compound & space group & system & method & calculated bandgap [eV] \\
\hline
Ti2CuAg3 & P-6m2, #187 & - & HISS & 0.00 \\
BaAg2GeS2Te2 & C2, #5 & - & r2SCAN+SOC & 0.65 \\
ScAlN2 & Pmmn, #59 & - & HSE06 hybrid DFT & 1.94 \\
Sc3AuGa3Si2 & P-62m, #189 & - & HSE06 hybrid DFT & 0.00 \\
Y2ZnPt3 & R-3m, #166 & same cell size and shape as Y2ZnNi3 & HISS & 0.00 \\
RbTe & Pbam & - & DFT-LDA & 0.72 \\
Mg2Sn2GeO8 & C2, #5 & - & sX-LDA & 4.13 \\
RbCaIrH6 & F-43m, #216 & - & HSE06 hybrid DFT & 4.42 \\